First-principles data

## single tungsten adatom on copper (110) subjected to 3% in-plane biaxial compression
transition-state theory on RPBE with r²SCAN+rVV10's prefactor results
remark: not checked against measurements; the adatom is metastable, as it's lower once it enters or rearranges the surface; the adatom is partly embedded, or the surface buckles under it
single-path hopping rate in the second most favorable direction at 25 °C: 3.5e-23 s⁻¹
single-path hopping rate in the second most favorable direction at 100 °C: 4.3e-16 s⁻¹
single-path hopping rate in the second most favorable direction at 250 °C: 5.2e-08 s⁻¹
single-path hopping rate in the second most favorable direction at 400 °C: 0.0016 s⁻¹

## one N adatom on bare α-quartz SiO2(0001) with a siloxane-closed (Si–O–Si) termination
transition-state theory on r²SCAN+rVV10 results
remark: this method missed its lab check on barriers; the search for paths was incomplete; the adatom is metastable, as it's lower once it enters or rearranges the surface; the prefactor is assumed, and may be tenfold off; only a scale, as the barrier is under 3 kT
single-path hopping rate in the second most favorable direction at 25 °C: 3.1e+12 s⁻¹
single-path hopping rate in the second most favorable direction at 100 °C: 4.4e+12 s⁻¹
single-path hopping rate in the second most favorable direction at 250 °C: 7.3e+12 s⁻¹
single-path hopping rate in the second most favorable direction at 400 °C: 1e+13 s⁻¹

## one adsorbed Fe atom on the bare (110) surface of NiAl
transition-state theory on RPBE with r²SCAN+rVV10's prefactor results
remark: the same calculation in r2SCAN+rVV10 missed its lab check on barriers
single-path hopping rate in the second most favorable direction at 25 °C: 130000 s⁻¹
single-path hopping rate in the second most favorable direction at 100 °C: 3.9e+06 s⁻¹
single-path hopping rate in the second most favorable direction at 250 °C: 1.9e+08 s⁻¹
single-path hopping rate in the second most favorable direction at 400 °C: 1.6e+09 s⁻¹